Simulation summary

atomic carbon on the stepped (10-15) surface of ruthenium, lowest-energy site at a coverage of 1.0 C/nm² by rev-vdW-DF2 => height h of C above the top atoms of the bare surface -0.20 Å, closest carbon–ruthenium contact distance 2.01 Å, Bader charge of the carbon atom -0.69 e